DFT results

At the r²SCAN level, orthorhombic La3MgIr2 [Ibam] shows a NN Mg–Ir separation of 2.67 Å and a NN La–Ir separation of 2.90 Å.